First-principles data

Formula; Symmetry; System; Method; Remark; Result
MoP4Ta2W; Amm2; -; DFT (r2SCAN); -; DOS within ~0.2 eV of E_F 0.357 states/eV per atom
SSc2Se2; Immm; -1.5% biaxial strain in the (001) plane; PET-OMat-S+D3(BJ) (machine-learned potential); -; cell volume per atom 22 Å³ per atom
GeSbS3; R-3; -; rVV10; -; "ρ_calc 3.935 g/cm^3; mean nearest-neighbour (NN) spacing 2.392 Å; a-axis length 6.620 Å; c lattice constant 19.39 Å; S-site bond distance averaged over the first neighbor shell 2.278 Å"
Cs3O4Re; I-42m; -; MACE-MPA-0 (machine-learned potential); -; ΔE_f -1.8 eV/atom
STeTl; P1; +0.75% biaxial strain in the (001) plane; MACE-MPA-0 (machine-learned potential); -; cell volume per atom 34 Å³ per atom
AuTa4; Fmmm; -3% biaxial strain in the (010) plane; hybrid DFT (HSE06); -; calculated energy band gap 0.0 eV
C6MoRuSi4; P3m1; -; PET-OMat-S (machine-learned potential); without LO-TO splitting; ω_max(Γ) 798 cm-1
FeCoNi2; P4/mmm; +2% biaxial strain in the (001) plane; HISS; doubtful: it relaxed to a cell whose proportions differ from the given one's by over 8%; cell volume per atom 12 Å³ per atom
tetragonal WO3; P4/ncc; -1.5% uniaxial strain along [110]; hybrid DFT (HSE06); without LO-TO splitting; ω_max(Γ) 1110 cm-1
MgNOY; P4/mmm; -; TM; -; effective mass of electrons 0.27 m0
AlBaO6SrTa; F-43m; -; DFT (r2SCAN); -; bulk elastic modulus 184 GPa
FH4Li5; R-3m; -; SevenNet-l3i5 (machine-learned potential); -; ΔE_f -0.9 eV/atom